Computed values

Within r²SCAN, C2Cr3La2LiO12 (space group P-1) is found to have a B_0 of 84 GPa.
CFe2Mo3 (space group P4_132) was studied in r²SCAN, where its B_0 equals 238 GPa.